First-principles data

Formula, System, Theory, Remark, Result
clean (001)-oriented C54 TiSi2 surface, "surface Ti atom (bonded to 7 Si, and to N of the adsorbate; 0.2 Å above the adsorbate-free surface's top heavy atom) beside intact adsorbed ZrCp(NMe2)3, coverage 0.64 per nm²", r2SCAN ΔSCF on r2SCAN+rVV10 geometries, "its lab check passed, but had no case like this; the thin slab distorts; the surface is metastable, as it has a lower form; its calibration, in a metal, may not carry over; at best metastable, as a reacted form is lower", BE(Ti 2p3/2) relative to the Fermi edge with single-line experimental calibration 454.13 eV
bare TiN(100), "surface Ti atom (bonded to 5 N, and to F of the adsorbate; 0.1 Å below the adsorbate-free surface's top heavy atom; one of 4 alike) beside the adsorbed product of the step WF5* → WF4* + F* (earlier: WF6 dissociates at its bond to F), coverage 0.86 per nm²", PBEsol ΔSCF on r2SCAN+rVV10 geometries, "its lab check passed, but had no case like this; its calibration, in a metal, may not carry over; the product may have lower forms", BE(Ti 2p3/2) relative to the Fermi edge with single-line experimental calibration 454.91 eV
clean rutile TiO2(110) surface, "surface Ti atom (bonded to 4 O, and to 2 F of the adsorbate; 1.2 Å below the adsorbate-free surface's top heavy atom; Ti-O 1.82 to 2.00 Å, Ti-adsorbate F 1.87 to 2.13 Å) beside reacted MoF6 (split into F4MoO (with O from the slab, on O and Ti) and 2 × F (on Ti)), coverage 0.87 per nm²", HSE06 ΔSCF on r2SCAN+rVV10 geometries, "its lab check passed, but had no case like this; its calibration, in a metal, may not carry over; other products may be lower; less sure, as electrons probably drifted into a level that the hole pulls down; less sure for a transition metal in a compound", "Ti 2p3/2 BE (vs. E_vac of the adsorbate-free surface, one-point calibration to experiment) 464.64 eV"
clean (0001) surface of titanium, "surface Ti atom (bonded to 9 Ti, and to 2 Cl and Mo of the adsorbate; level with the adsorbate-free surface's top heavy atom; one of 2 alike) beside the adsorbed product of the step MoCl5 → MoCl4* + Cl*, coverage 0.84 per nm²", PBEsol ΔSCF on r2SCAN+rVV10 geometries, "its lab check passed, but had no case like this; the product may have lower forms", BE(Ti 2p3/2) relative to the Fermi edge with single-line experimental calibration 453.67 eV; EB(Ti 2p3/2) − EB(substrate Ti 2p3/2) -0.06 eV
amorphous HfO2 between TiN(001) electrodes, added Ti atom (bonded to 5 O at 1.88 to 2.17 Å and 1 N at 2.05 Å; 2.1 Å into the amorphous HfO2 from the electrode's outer plane) at Ti on Hf's site (2.1 Å into the amorphous HfO2 from the electrode's outer plane) in a stack, LAK ΔSCF on r2SCAN geometries, "atoms' shifts narrowly missed their lab check; one small model of the interface; the stack has a lower, rebuilt form; a final state screened by an electron from the metal, up to 1 eV under the poorly screened one", "Ti 2p3/2 CEBE (zero at EF, scale calibrated to one measured line) 455.76 eV; Ti 2p XPS chemical shift from the mean line of the electrode interior in the defect-free stack 0.71 eV"